First-principles data

We ran HSE06+D3 on CuHg2GaSe4 (space group I-42m) and found that its volume is 24.5 Å³/atom.
We ran r²SCAN+rVV10 on AgMgGaTe3 (space group C2221) and found that its density is 5.19 g/cm³ and its cohesive energy is 3.12 eV/atom.